Simulation summary

At the HSE06, on the structure from r²SCAN+U level, orthorhombic La3FeO6 [Cmc21, No. 36] shows an ion-clamped dielectric constant of 3.95. According to r²SCAN+rVV10, monoclinic VS3 [P21/m, No. 11] (remark: without scattering by spins) has a lattice contribution to the thermal conductivity along a at room temperature (Boltzmann transport, r2SCAN functional) of 9.26 W/(m·K), a κL along b at room temperature (r2SCAN, phonon BTE) of 13.22 W/(m·K), a lattice thermal conductivity along the c axis at room temperature (BTE, r2SCAN) of 1.36 W/(m·K), a r2SCAN-BTE orientationally averaged lattice thermal conductivity at room temperature in the isotopically pure limit of 7.95 W/(m·K) and a r2SCAN Boltzmann-transport lattice thermal conductivity κl along the best-conducting direction at room temperature of 13.22 W/(m·K). At the r²SCAN level, BaHfN2 [P4/nmm] shows a lattice contribution to the thermal conductivity along a at room temperature (Boltzmann transport, r2SCAN functional) of 7.57 W/(m·K), a κL along b at room temperature (r2SCAN, phonon BTE) of 7.57 W/(m·K), a lattice thermal conductivity along the c axis at room temperature (BTE, r2SCAN) of 4.20 W/(m·K), a cutoff MFP giving half of the total lattice thermal conductivity at room temperature by the BTE with the r2SCAN meta-GGA of 14.3 nm, a r2SCAN-BTE orientationally averaged lattice thermal conductivity at room temperature in the isotopically pure limit of 6.48 W/(m·K) and a fractional four-phonon contribution to the inverse lifetime of heat-carrying phonons at room temperature from Boltzmann transport theory at the r2SCAN level of 10.9 %. At the AMSET without the carriers' screening of phonons (r²SCAN's bands fitted to HSE06's, with spin-orbit coupling) level, tetragonal BiGa2S4 [P4/nnc, No. 126] shows a μn at 600 K from AMSET of 1 cm² V⁻¹ s⁻¹, a (S²σ)_max (n-type, T = 600 K, AMSET) of 1.1 μW/(cm K²), a Seebeck coefficient calculated with AMSET at 600 K and an electron concentration of 10¹⁹ cm⁻³ of -480 uV/K, a maximum n-type thermoelectric figure of merit at 600 K for an assumed κL of 0.06, an electron drift mobility along the second-best axis at T = 600 K from AMSET of 1 cm² V⁻¹ s⁻¹ and a Fröhlich scattering rate for electrons in the pristine material at 600 K of 416.8 per ps. According to r²SCAN, the (211) surface of ScNi4Sn [F-43m] (no spin) has a surface energy σ of 1.8 J m-2. According to r²SCAN, Ba3Pt4In4 [Immm] has an atomic volume of 25 A^3/atom. At the MPB, on r²SCAN with the gap of HSE06 level, SrMg2Sb2 [P-3m1] (remark: the shortest wavelength that was tried) shows a shortest wavelength with anomalous dispersion in a waveguide of 913 nm. According to r²SCAN, tetragonal MnSn4 [I4/mmm, No. 139] has a calculated energy band gap of 0.0 eV.